Computed values

| Compound | Symmetry | System | Theory | RPBE energy relative to the mixture of competing phases [meV/atom] |
|---|---|---|---|---|
| monoclinic silver gallium iodide Ag₃GaI₄ | Cm | compare: mixture | RPBE against the same mixture relaxed again | 64 |
| trigonal AlSi₄C₄N | P3m1 | compare: mixture | RPBE against the same mixture relaxed again | 24 |
| hexagonal Ni₆Co₂YLaB₂ | P6/mmm | compare: mixture | RPBE against the same mixture relaxed again | 38 |
| Sc2Fe3Si3 | P4/nmm | compare: mixture | RPBE against the same mixture relaxed again | 48 |
| trigonal Cr₂CoGa intermetallic | P-3m1 | compare: mixture | RPBE against the same mixture relaxed again | 33 |
| hexagonal HfMnZn₂ intermetallic | P6₃mc | compare: mixture | RPBE against the same mixture relaxed again | 17 |
| cubic barium nickel thorium oxide Ba₂NiThO₆ | Fm-3m | compare: mixture | RPBE against the same mixture | 91 |
| tetragonal copper cadmium arsenide Cu₃CdAs₄ | I-42m | compare: mixture | RPBE against the same mixture relaxed again | 266 |
| monoclinic barium calcium ruthenium antimonide Ba₂CaRuSb₃ | P2₁/m | compare: mixture | RPBE against the same mixture relaxed again | 82 |
| cubic YPt₄In intermetallic | F-43m | compare: mixture | RPBE against the same mixture relaxed again | 23 |
| monoclinic FeS₂C₂N₂ | C2/m | compare: mixture | RPBE against the same mixture relaxed again | 400 |
| Y2PtAs2 | P63mc | compare: mixture | RPBE against the same mixture relaxed again | 29 |
| cubic Co₇Al intermetallic | Im-3m | compare: mixture | RPBE against the same mixture relaxed again | 78 |